Calculations on BiAlO₃/YAl₀.₇₅Ga₀.₂₅O₃, strained to BiAlO₃ (001) with a dielectric-dependent hybrid + spin-orbit coupling (remark: this method failed a lab check: barrier for electrons) yield an electron barrier from the first layer into the second of 3.473 eV.